Computed values

formula & symmetry & method & mean density of states in a window of roughly ±0.4 eV centred on E_F [states/eV per atom] \\
\hline
TaNbAu8Ag2 & P4/mmm & LDA & 0.465 \\